Q: What does PET-OMat-S (machine-learned potential) give for VMoC2 [P3m1] (2 + 2 superlattice)?
A: The formation energy is -0.19 eV/atom.